{"formula": "Bi₃LaSe₆", "sg": "P2₁/m, No. 11", "case": "Biᵢ", "xc": "r²SCAN+rVV10 with HSE06 band edges", "remark": "further charges may be stable", "PL band width W(300 K) for hole capture by the +2 state [eV]": 0.32}
{"formula": "AlCuTeSe", "sg": "Cc, No. 9", "case": "Si(Al)", "xc": "r²SCAN with HSE06 band edges", "PL band width W(300 K) for hole capture by the 0 state [eV]": 0.31}
{"formula": "tetragonal SrHfO3", "sg": "I4/mcm", "case": "N on O's site, site 4a at 0 0 0.25", "xc": "r²SCAN with HSE06 band edges", "remark": "The perfect crystal gains by a distortion that a defect or a carrier set off in another calculation, so it is probably unstable at 0 K, and these numbers are for the undistorted form", "emission bandwidth at room temperature for electron capture by a center of charge 0 [eV]": 0.69}
{"formula": "kesterite-type ZnAg₂GeSe₄", "case": "Sb(Ge)", "xc": "r²SCAN with HSE06 band edges", "PL band width W(300 K) for hole capture by the 0 state [eV]": 0.28}
{"formula": "rhombohedral yttrium oxyfluoride", "case": "N(O)", "xc": "HSE06", "emission bandwidth at room temperature for electron capture by a center of charge 0 [eV]": 0.72}
{"formula": "Al₁₇O₂₁N₃", "sg": "P1, No. 1", "case": "N(Al), 1a site at (0.74, 0.37, 0.51)", "xc": "r²SCAN with HSE06 band edges", "remark": "further charges may be stable", "PL band width W(300 K) for hole capture by the -1 state [eV]": 0.96}
{"formula": "wurtzite zinc sulfide", "case": "Znᵢ", "xc": "r²SCAN with HSE06 band edges", "remark": "further charges may be stable", "PL band width W(300 K) for hole capture by the +1 state [eV]": 0.42}
{"formula": "chalcopyrite SnMgAs₂", "sg": "I4̄2d, No. 122", "case": "Sn(Mg)", "xc": "r²SCAN+rVV10 with HSE06 band edges", "PL band width W(300 K) for hole capture by the +1 state [eV]": 0.22}
{"formula": "aluminum tantalate", "sg": "Pbcn, No. 60", "case": "Cl(O), Wyckoff position 8d at (0.23, 0.19, 0.08)", "xc": "r²SCAN with HSE06 band edges", "remark": "further charges may be stable", "PL band width W(300 K) for hole capture by the 0 state [eV]": 0.65}
{"formula": "alpha-lithium orthoborate", "case": "V(Li), on the 4e position, fractional coordinates 0.22, 0.02, 0.89", "xc": "r²SCAN with HSE06 band edges", "remark": "further charges may be stable", "emission bandwidth at room temperature for electron capture by a center of charge 0 [eV]": 0.88}
{"formula": "2H-barium nickelate", "sg": "P6₃/mmc, No. 194", "case": "Niᵢ", "xc": "r²SCAN with HSE06 band edges", "PL band width W(300 K) for hole capture by the +1 state [eV]": 0.43}
{"formula": "Co₅Ta₄As₅", "sg": "I4̄, No. 82", "case": "Ge(As), 8g (0.09, 0.21, 0.75)", "xc": "r²SCAN with HSE06 band edges", "emission bandwidth at room temperature for electron capture by a center of charge 0 [eV]": 0.32}